Calculated properties

gaseous RuMeF2, name: difluoro(methyl)ruthenium by G0W0@ωB97X-D3(BJ)//ωB97X-D3(BJ) (remark: not checked against measurements) → binding energy of occupied level 7, counted from the highest, with levels of like energy grouped 13.7 eV, binding energy of occupied level 8, counted from the highest, with levels of like energy grouped 14.2 eV, binding energy of occupied level 9, counted from the highest, with levels of like energy grouped 14.4 eV, binding energy of occupied level 10, counted from the highest, with levels of like energy grouped 14.6 eV, binding energy of occupied level 11, counted from the highest, with levels of like energy grouped 15.0 eV, binding energy of occupied level 12, counted from the highest, with levels of like energy grouped 15.3 eV
gaseous HfClBr3, name: tribromochlorohafnium by G0W0@ωB97X-D3(BJ)//ωB97X-D3(BJ) (remark: not checked against measurements) → binding energy of occupied level 7, counted from the highest, with levels of like energy grouped 24.0 eV, binding energy of occupied level 8, counted from the highest, with levels of like energy grouped 25.0 eV